Calculated properties

Within r2SCAN+rVV10, YMnTe3 (P21/m, No. 11) is found to have a single-crystal elastic constant C44 of 22.8 GPa, a single-crystal elastic constant C55 of 21.3 GPa, a single-crystal elastic constant C66 of 26.4 GPa, a single-crystal elastic constant C15 of -0.4 GPa, a single-crystal elastic constant C25 of 3.6 GPa and a single-crystal elastic constant C35 of -0.9 GPa.